First-principles data

RPBE on r2SCAN+rVV10 geometries gives a capacitor at V = 0 (film: wurtzite Zn$_{0.67}$Mg$_{0.33}$O (0001), both electrodes: TaC (111) with C termination) (t$_{FE}$ = 8 cation layers, ordered alloy (minority-cation zigzag chains), B1-TaC strained to match the FE, single domain, abrupt electrode/FE interfaces) (remark: not checked against measurements; a band edge is near the Fermi level in r2SCAN+rVV10, so carriers may spill into the film) a normal component of the electric field within the film (negative if directed against the polarisation) of 9.9 MV/cm.
r2SCAN+rVV10 predicts that the reaction O-Fe(iPr-amd)* + H2O + H2O → O-Fe(OH)* + HiPr-amd + H2O (co-reactant's ligand exchange; following O-H* + Fe(iPr-amd)2 → O-Fe(iPr-amd)* + HiPr-amd; the grafted Fe is bonded to one O and one OH of the surface; iPr-amd = N,N'-diisopropylacetamidinato) on OH-terminated α-cristobalite SiO$_2$(101), 4.9 single SiOH/nm² (1.63 nm² surface cell) has a new Fe-O bond length in the product of 1.79 angstrom.
RPBE//rev-vdW-DF2 gives H$_2$O* → OH* + H* on O-precovered, Si-terminated Mo$_3$Si(110) (17.7 O/nm²) (surface cell area 1.35 nm²) (remark: the surface itself rearranges; the layer rearranges into a lower form than its reference; the layer has a lower arrangement that the search missed; the barrier may be far too high, as the path may not begin at the reactant's lowest pose; counts from the reactant's rearranged layer; the top may be too high, as its layer is in a higher form than the reactant's; may include a further rebuilding of the surface; only an estimate, as no saddle converged) an activation energy (E$_a$) relative to the adsorbed reactant state of 2.73 eV.
r2SCAN gives O_i point defect near the interface of a-Al$_2$O$_3$ on a-InGa$_3$Zn$_2$O$_8$ (0.2 Å into the amorphous Al2O3 from interface 1, bonded to 1 Ga + 1 O at charge +1, bonded to 2 Ga + 1 Zn at charge -2, Fermi level at the VBM of amorphous InGa3Zn2O8, against O2 molecules) (remark: one site in one model; not checked against measurements) an E$_f$ (q = +1) of -0.11 eV and an E$_f$ (q = 0) of 0.62 eV.
DD-PBE0 on HSE06 geometries gives Fe on Ga's site next to Li on Ga's site in wurtzite GaN in P63mc (charge 0, spin 5/2, about C1 symmetry, nucleus: Ga with 4 N at 1.93 to 1.96 Å, 3.2 Å from the atom with the most spin) (remark: the ground state is unsure; may be spin-contaminated) an e²qQ/h for ⁶⁹Ga of 11.5 MHz and a spin density integrated over the atom's Voronoi cell of 0.018 electrons.
DD-RSH-CAM predicts that Ce on Si's site in GeSi3 in P-4m2 (an ordered alloy, on the 2g site with 2 Si + 2 Ge neighbours at a mean 2.38 Å) (remark: a charge may not be stable; this method missed its lab check on levels) has a 0–0 transition energy for electron capture starting from charge state +1 of 0.46 eV.
RPBE//r2SCAN+rVV10 gives the reaction W(CO)5* → W(CO)4* + CO* (further dissociation; following W(CO)6 → W(CO)5* + CO*; the grafted W is bonded to four Pt of the surface) on bare Pt(111) (1.07 nm² cell) (remark: not checked against measurements; its electronic state is in doubt) a reaction energy (negative = exothermic) of -0.06 eV and a reaction energy to the product at the most stable site found of -0.39 eV.
HSE06 predicts that Sc on Hf's site next to interstitial Li in monoclinic HfO2 in P21/c (charge +1, spin 1/2, about C1 symmetry, nucleus: Hf with 7 O at 2.03 to 2.27 Å, 2.27 Å from the atom with the most spin) (remark: the isotropic part lacks core polarization) has an isotropic component of the ¹⁷⁷Hf hyperfine tensor of -11.0 MHz and an axial part (A∥ − A$_{iso}$)/2 of the ¹⁷⁷Hf hyperfine tensor of -0.35 MHz.
RPBE//r2SCAN+rVV10 predicts that the (110) surface of rutile SnO$_2$, bare before adsorption, with 4.7 H per square nanometre (1.29 nm² surface cell) (remark: a rebuilt layer, which a real surface needn't reach; electrons probably enter the slab's conduction band, so it's sensitive to the cell and method; sensitive to the slab's thickness) has a ΔV$_{vac}$ relative to the unmodified surface, referenced to the bulk-like potential in the slab interior of -2.04 eV.
HSE06 gives the Al-H pair ($\mathrm{Al_{Zr}}$–$\mathrm{H_{i}}$) in ordered Hf$_{0.5}$Zr$_{0.5}$O$_2$ in No. 7 (spin-polarized, total moment 0 μB at charge state 0 and 1 μB at charge state -1) (remark: one charge is never the lowest (negative U); the host also self-traps holes; such values missed their lab check) a luminescence band width at 0 K for capture of a hole by the defect with charge -1 of 0.55 eV.
harmonic transition-state theory on optB88-vdW//rev-vdW-DF2 predicts that the reaction Al(C2H5)2(EtCp)* → Al(C2H5)2* + (EtCp)* on Al/Ru-terminated RuAl(110) (remark: the same calculation in rev-vdW-DF2 missed its lab check on barriers) has a 300 °C reverse rate constant per site at unit coverages, log10(k/s⁻¹) of 8.7 and a log10 of the probability of reaction per surface impingement from the gas at 300 °C of 0.0.
r2SCAN predicts that an O atom (bonded to 3 In and 1 Zn; 2.99 Å from the defect) at an O vacancy (charge +2; the missing O was bonded to 2 In and 2 Zn; nearest metals In at 2.1 Å, Zn at 2.4 Å, In at 2.5 Å, Zn at 2.7 Å and Zn at 2.9 Å) in amorphous In-Ga-Zn oxide (In:Ga:Zn = 5:1:3) (remark: not checked against measurements; a learned potential made the glass; includes a lasting rearrangement of the glass; without the cell's charged background, about 0.2 eV higher per unit of positive charge; with the core hole its sign may differ) has an O 1s binding energy shift without final-state effects, relative to the O average in the defect-free film of 0.21 eV and an initial-state O 1s core-level binding energy shift relative to the same atom in the defect-free structure of -0.10 eV.
ωB97X-D3(BJ) predicts that the transition state of the gas-phase protolysis Mo(N(CH3)2)4 + CH3CH(CH3)OH → Mo(CH3CH(CH3)O)(N(CH3)2)3 + HN(CH3)2 (singlet path) has an imag. freq. (abs. value) of 840 cm-1 and a sum of Hirshfeld charges on the atoms of the first reactant of 0.15 e.
HSE06 ΔSCF on r2SCAN geometries gives the nearest metal to an H on metal at an O vacancy holding one H (charge -1; with two electrons trapped on metals) in amorphous InGaZnO4 of low density (5.24 g/cm³) (remark: not checked against measurements; a learned potential made the glass; some sites may ionize in a larger cell; some sites include a lasting rearrangement of the glass; most sites are probably less stable than at charge +1) a 1-standard-deviation spread of the Ga 2p XPS chemical shift over the 16 sites at which that atom is gallium of 0.30 eV.
binary-encounter-Bethe (BEB) theory on G0W0 levels//ωB97X-D3(BJ) predicts that gaseous Rh(NH2)3 (name: triamidorhodium) (remark: not checked against measurements) has a peak electron-impact TICS of 16.4 Å² and an electron energy at the ionization cross section maximum of 74 eV.
r2SCAN molecular dynamics predicts that one impact of a neutral 25 eV H atom on bare (100) face of Si with tilted dimers in p(2×2) periodicity (normal incidence, impact parameters 1.79 Å to top-layer Si and 0.84 Å to Si at depth 1.4 Å, slab at 0 K, depth measured from the topmost host atom, positive inward) (remark: the pseudopotentials make the closest collision's repulsion too low; one trajectory, not a mean) has a ΔE$_{pot}$ at 0.1 fs of -0.13 eV, a ΔE$_{pot}$ at 1 fs of -0.35 eV, a ΔE$_{pot}$ at 1.9 fs of -0.73 eV, a ΔE$_{pot}$ at 2.8 fs of -1.13 eV, a ΔE$_{pot}$ at 3.7 fs of -1.17 eV and a ΔE$_{pot}$ at 4.6 fs of 0.95 eV.